monoclinic hafnia [P2_1/c], v_O–In_Hf | PBE0 | binding energy of the complex for In_Hf^× + v_O^•• -> (In_Hf–v_O)^•• (> 0 is attractive): 0.69 eV | binding energy of the complex for In_Hf′ + v_O^•• -> (In_Hf–v_O)^• (> 0 is attractive): 1.05 eV | binding energy of the complex for In_Hf′ + v_O^× -> (In_Hf–v_O)′ (> 0 is attractive): 1.65 eV | binding energy of the complex for In_Hf′ + v_O′ -> (In_Hf–v_O)′′ (> 0 is attractive): 1.51 eV | binding energy of the complex for In_Hf′ + v_O′′ -> (In_Hf–v_O)′′′ (> 0 is attractive): 1.48 eV